Simulation summary

Calculations on CuSbCl2I2 (P3m1) (at 3 GPa) with PBE+D3(BJ) yield a lattice constant a of 4.005 Å, a density of 5.551 g/cm³, a mean distance to the nearest neighbour of 2.758 Å and a change in volume of -8.625 %.
With PBE, we obtain for WSiC2 (P3m1) (P3m1 order with 12% unlike pairs) (remark: doubtful: it includes the strain energy of another functional's geometry) an energy relative to the P63mc order of -113.2 meV/atom.
With PBE, we obtain for YSc2N3 (P-3m1) (-0.8% biaxial strain in the (0001) plane) a volume of 12 Å³/atom.
With PBE+D3(BJ), we obtain for Sn<sub>3</sub>S<sub>5</sub>Se (P3m1, #156) (remark: doubtful) a volume of 23 Å³/atom.
With PBE, we obtain for 2H-SiC (P6<sub>3</sub>mc, #186) (-0.75% biaxial strain in the (0001) plane) an energy relative to the unstrained cell of 2.296 meV/atom and a mean in-plane stress, positive in tension of -4.536 GPa.
Calculations on Ti<sub>4</sub>IrAg<sub>3</sub> (P4/mmm, #123) with WC yield a density of states within about 0.2 eV of the Fermi level of 1.295 states/eV per atom.
Calculations on zinc-blende Si<sub>0.5</sub>Ge<sub>0.5</sub> with optB88-vdW yield a volume of 22 Å³/atom.
As measured, Ag2F (P-3m1) has a formation enthalpy of -212 kJ/mol. With r²SCAN, we obtain for silver subfluoride (Ag<sub>2</sub>F) a formation energy of -0.8 eV/atom.